First-principles data

r2SCAN ΔSCF on r2SCAN+rVV10 geometries run on clean α-Al₂O₃(0001) surface, F atom (bonded to C; one of 2 alike) of intact adsorbed CF2, adsorbed at a surface density of 0.73 × 10¹⁴ per cm² (remark: not checked against measurements; at best metastable, as a reacted form is lower) finished: initial-state part of the F 1s shift (relative to F bonded to C in gaseous CF2) = -0.13 eV
r2SCAN ΔSCF on r2SCAN+rVV10 geometries run on clean hexagonal La₂O₃(0001), F atom (bonded to 3 La of the surface; F-surface La 2.45 to 2.60 Å; one of 2 alike) of reacted NF3 (split into NO (with O from the slab, on La and O) and 3 × F (on La)), adsorbed at a surface density of 0.83 × 10¹⁴ per cm² (remark: not checked against measurements; other products may be lower) finished: initial-state part of the F 1s shift (relative to F bonded to N in gaseous NF3) = -4.74 eV